Calculated properties

SiC/NiSi₂(111) (Si-terminated) was studied in optB88-vdW//rev-vdW-DF2 (remark: the same calculation in rev-vdW-DF2 missed its lab check), where its formation energy relative to CH₄(g), SiH₄(g) and H₂(g) equals 2.87 eV.

The etch step (*O)2SiF2 + HCl(g) → (*O)SiClF2 + *OH (HCl breaking the Si-O back bond) on SiO₂ (amorphous, F coverage 4.1 nm⁻²) (at the silicon atom that originally has 1.56 and 1.58 Å Si-F bonds and 1.60 and 1.61 Å Si-O bonds, losing the 1.61 Å bond, 1.45 nm² per cell) was studied in HSE06-D3(BJ)//r2SCAN+rVV10 (remark: one edge is a state of the slab's back; one patch of a glass that a learned potential made; one site of one small amorphous model; the surface is metastable, as it has a lower form), where its calculated E_gap (thin slab, incl. surface states, before reaction) equals 7.63 eV, its E_HOMO − E_vac of the slab before reaction equals -9.82 eV, its LUMO level of the slab before the etch step (E_vac = 0) equals -2.19 eV, its calculated band gap of the thin slab at the transition state, including surface states equals 6.65 eV and its calculated Eg of the thin slab with adsorbed products, surface states included equals 7.63 eV.

One H2 molecule in a-Si₄O₅N₂ (in the ring of 6 Si, 3 N and 3 O forming one cell's limiting constriction, whose centre lies 2.02 Å from the nearest atom of the undistorted network, shortest contact 2.31 Å for H···O) was studied in r2SCAN on r2SCAN+rVV10 geometries (remark: not checked against measurements; a learned potential made the glass), where its permeation barrier (highest point on the lowest-barrier path through the glass, relative to the free gas) equals 0.55 eV and its bottleneck energy of the easiest diffusion path through the glass, relative to the most stable site equals 0.60 eV.

Within HSE06 ΔSCF on r2SCAN geometries, an O atom (neighbours Ga at 1.81 Å (which has 4 O), Zn at 1.90 Å (4 O), Zn at 1.92 Å (4 O)) in a-InGaZnO₄ at a low density of 4.75 g/cm³ (quenched, defect-free, sample ID 5) (remark: not checked against measurements; a learned potential made the glass) is found to have an O 1s chemical shift in binding energy, referenced to the average of all O sites in the defect-free film of 0.22 eV.

Within RPBE, Al self-diffusion along the Σ5 (001) twist grain boundary in fcc Al (remark: the same calculation in r2SCAN missed its lab check) is found to have an activation energy for Al vacancy migration along [310] of 0.09 eV, an activation energy for Al vacancy migration along [1̄30] of 0.12 eV, an activation energy for Al self-interstitial migration along [310] of 0.20 eV and an activation energy for Al self-interstitial migration along [1̄30] of 0.20 eV.

Within DFT (r2SCAN), an O atom (bonded to 3 In; 3.03 Å from the defect) at an O vacancy holding one H (charge +1; as H on metal; the missing O was bonded to 1 In and 2 Ga; nearest metals Ga at 1.8 Å, Ga at 2.2 Å, In at 2.3 Å, In at 3.2 Å and Ga at 3.2 Å) in amorphous In-Ga oxide (In:Ga = 3:1) (remark: such values missed their lab check; a learned potential made the glass) is found to have a ¹⁷O quadrupolar coupling constant C_Q of 5.78 MHz and a quadrupolar asymmetry parameter ηQ of 0.47.

The reaction O-[C3H9Si]* + MoO2Cl2 → O-MoOCl2(O[C3H9Si])* at a full inhibitor layer of (diethylamino)trimethylsilane (bound by SiMe3(NEt2) + H* → SiC3H9* + C4H11N; 2.7 per nm²) on amorphous Al₂O₃ with 7.2 OH/nm² (lateral cell area 1.11 nm², under 10 Pa of gas) was studied in transition-state theory on r2SCAN+rVV10 (remark: not checked against measurements; one patch of a glass that a learned potential made; the slab has a lower form; with estimated vibrations), where its lg(A/s⁻¹) for the forward reaction of the adsorbed reactant, T = 400 °C equals 13.2 and its log10 of the forward rate constant from the adsorbed state (s⁻¹) at 400 °C equals 2.2.

Within rev-vdW-DF2 on r2SCAN+rVV10 geometries, the reaction Si-O + HBr → Si-Br + H-O of one molecule with one Si-O bond in a-Si₂N₂O (one site picked for a low-lying TS, d(Si–O) = 1.62 Å, ∠Si–O–Si = 120°, attacked Si bound to 2 O + 2 N, leaving O to 2 Si) (remark: the same calculation in r2SCAN+rVV10 missed its lab check on reaction energies; a learned potential made the glass; the attacked bond doesn't fully break) is found to have a product-state energy with the free molecule plus empty glass as the zero of energy (negative = more stable) of 0.65 eV.

Within DFT (PBEsol), the band of the scissor of SbH2 bonded to Ge (one mode per cell) at the reacting site after the step SbH3(g) → SbH2* + H* (at the two atoms of one dimer (bare Ge and bare Ge)) on otherwise hydrogen-saturated 2×1 silicon (001) surface (slab model with a cell area of 2.4 nm²) (remark: not checked against measurements; the product may have lower forms; rough, from few k-points) is found to have an IR intensity per cell summed over both in-plane directions of 40 km/mol.

Within hybrid DFT (HSE06), a Ge substitutional on Si in beta-trisilicon tetranitride (most stable geometry for each charge state) (remark: not checked against measurements) is found to have a minimum principal component of the elastic dipole tensor, charge state -2, Fermi level at the valence band maximum (positive for expansion) of 4.7 eV, a middle eigenvalue of the elastic dipole tensor, charge state -2, EF at the valence band maximum (positive for lattice expansion) of 5.4 eV and a P_max(q = -2, EF = E_VBM), largest eigenvalue of the elastic dipole tensor (positive = expansion) of 20.8 eV.

An ordered alloy with yttrium at a site fraction x = 1/2 on the aluminum sublattice of aluminium nitride (AlN) (P6₃mc, #186) (WZ structure, P3m1 AlYN₂ cell, charge state q = 0, Y substituted on whole (0001) planes, tension ∥ [0001], other σij = 0) was studied in RPBE, where its true stress in tension at 1% strain equals 1.36 GPa, its true stress in tension at 2.5% strain equals 3.57 GPa, its true stress in tension at 5% strain equals 7.63 GPa, its true stress in tension at 7.5% strain equals 11.8 GPa, its true stress in tension at 10% strain equals 15.8 GPa and its true stress in tension at 12.5% strain equals 19.1 GPa.

the reaction tmm* → CH2C(CH)CH2* + H* on Si-terminated tetragonal WSi2(112) (tmm: trimethylenemethane) was studied in harmonic transition-state theory on r2SCAN+rVV10//rev-vdW-DF2 (remark: the same calculation in rev-vdW-DF2 missed its lab check on barriers), where its base-10 logarithm of the forward reaction rate constant in s⁻¹ at 200 °C equals 0.7, its base-10 logarithm of the forward reaction rate constant in s⁻¹ at 300 °C equals 2.8, its base-10 logarithm of the forward reaction rate constant in s⁻¹ at 400 °C equals 4.3 and its lg(k_rev/s⁻¹) at 300 °C, site-normalised, unit coverages equals 2.7.